First-principles data

triclinic C6H7BrO4 (space group P-1, no. 2) by r2SCAN+rVV10 → formation enthalpy -0.48 eV per atom
tetragonal Pt15ZnSn4 (space group P4/mmm, no. 123) by r2SCAN → formation enthalpy -0.39 eV per atom